Calculated properties

silver gallium telluride (AgGaTe$_2$) (I-42d) by Hartree-Fock+SOC => maximum zone-centre vibrational frequency of the computational cell 207.7 cm⁻¹
HgAg$_2$SiTe$_4$ (I-42m) by HSE => maximum zone-centre vibrational frequency of the computational cell 357.3 cm⁻¹
SnSTe (P2$_1$/c) by r2SCAN+D3(BJ) => maximum zone-centre vibrational frequency of the computational cell 360.2 cm⁻¹
ordered Ag$_2$GeS$_2$Te$_{0.5}$Se$_{0.5}$ (Cm) by r²SCAN => maximum zone-centre vibrational frequency of the computational cell 404.1 cm⁻¹, energy of mixing ΔE$_{mix}$ (reference states: Ag$_2$GeS$_2$Se and Ag$_2$GeS$_2$Te, both in space group Cmc21) 3.196 meV atom⁻¹
Sc2SiGeO7 (Cm) by r²SCAN => maximum zone-centre vibrational frequency of the computational cell 1105 cm⁻¹
Ga$_3$AlCr (R-3m) by r²SCAN => maximum zone-centre vibrational frequency of the computational cell 421.3 cm⁻¹
B$_4$As$_3$P (Cm) by GFN1-xTB (tight binding) => maximum zone-centre vibrational frequency of the computational cell 728.9 cm⁻¹, energy of mixing ΔE$_{mix}$ (reference states: BAs and BP, both in space group P63mc) 4.257 meV atom⁻¹
NiRuP (F-43m) by SevenNet-0 (machine-learned potential) => maximum zone-centre vibrational frequency of the computational cell 370.9 cm⁻¹
Ag$_2$BaSiSe$_2$S$_2$ (Fmm2) by HSE => maximum zone-centre vibrational frequency of the computational cell 525.9 cm⁻¹
BiCa$_3$BaTe$_2$Br (Immm) by HSE => maximum zone-centre vibrational frequency of the computational cell 165.4 cm⁻¹, energy of mixing ΔE$_{mix}$ (reference states: Ba$_4$BiTe$_2$Br and Ca$_4$BiTe$_2$Br, both in space group I4/mmm) 39.48 meV atom⁻¹
iron dioxide (FeO$_2$) (P4$_2$nm), ε_[100] = +1.6%, uniaxial by MACE-MPA-0+D3(BJ) (machine-learned potential) => maximum zone-centre vibrational frequency of the computational cell 476.9 cm⁻¹, strain energy 0.071 meV atom⁻¹, uniaxial stress (tension positive) 0.394 GPa
Cs2Sn2Br2Cl3I (Amm2) by SevenNet-l3i5 (machine-learned potential) => maximum zone-centre vibrational frequency of the computational cell 228.9 cm⁻¹
Ga4SiGe3O14 (R-3m) by r²SCAN => maximum zone-centre vibrational frequency of the computational cell 995.5 cm⁻¹
Au$_5$V (Amm2) by PET-OMat-S (machine-learned potential) => maximum zone-centre vibrational frequency of the computational cell 182.3 cm⁻¹
ordered Ba$_{0.5}$Sr$_{0.5}$ClBr (P4mm) by r²SCAN => maximum zone-centre vibrational frequency of the computational cell 180.6 cm⁻¹, energy of mixing ΔE$_{mix}$ (reference states: SrClBr and BaClBr, both in space group P4/nmm) 7.342 meV atom⁻¹
TaMnIrTl (F-43m) by SevenNet-0 (machine-learned potential) => maximum zone-centre vibrational frequency of the computational cell 177.0 cm⁻¹